DFT results

DFT (PBEsol) gives a neutral Sr antisite on the Cu site (Sr_Cu) in CuSrGe [P4/nmm, tetragonal] (24-atom simulation cell) a mean density of states in a window of roughly ±0.4 eV centred on EF of 0.561 states/eV per atom.